First-principles data

formula; symmetry; method; remark; result
CrKFr₂Cl₆; Fm3̄m; r2SCAN+U+rVV10; -; splitting between the top valence band and the next same-spin band 0.00 eV
NiIrZn2; P4/mmm; r²SCAN; -; "Im ε_inter at ħω = 3 eV 9.2; Im ε_inter at ħω = 5 eV 7.2"
La3Co2B2N3; I4/mmm; r²SCAN; metallic, and in good metals electrons carry most of the heat; "B/G 2.17; longitudinal wave speed cL 6.04 km s⁻¹; shear wave velocity 3.23 km s⁻¹; mean acoustic wave velocity 3.60 km s⁻¹; Debye temperature θD 446 K; theoretical minimum κL 1.2 W/(m K)"
Hf₇SrO₁₅; P1̄; r²SCAN; -; "G-modulus 77.8 GPa; Young's modulus of elasticity 202 GPa; Poisson's ratio σ 0.30; calculated density 9.47 g/cc; hydrostatic bulk modulus 159 GPa; Ranganathan–Ostoja-Starzewski anisotropy index 1.1"
U₂RaK₂O₇; I4/mmm; r2SCAN+U shifted to the HSE06 gap; -; "n⊥c (λ = 589 nm) 1.93; refractive index along the c axis at 589 nm 1.98"
Ga₂Rh₃Fe; P3̄m1; r²SCAN; -; "absorption cross section per unit volume of a small sphere in water from 400 to 700 nm 10 μm²/μm³; absorption cross section per unit volume of a small sphere in water from 700 to 1350 nm 5.5 μm²/μm³"
MoUK₂O₆; I4/mmm; r2SCAN+U; -; "AFM–PM transition temperature TN 98 K; magnetic transition temperature (MFA) 121 K; Curie-Weiss temperature θCW -56 K; energy width of the spin-wave spectrum 36 meV; highest magnon speed 16 km s⁻¹; minimum spin-wave velocity 14 km s⁻¹"
C₆H₁₀NNaO₉S; P1̄; r2SCAN+rVV10; -; "G-modulus 10.4 GPa; Young's modulus of elasticity 27.2 GPa; Poisson's ratio σ 0.31; calculated density 1.90 g/cc; hydrostatic bulk modulus 22.7 GPa; Ranganathan–Ostoja-Starzewski anisotropy index 1.8"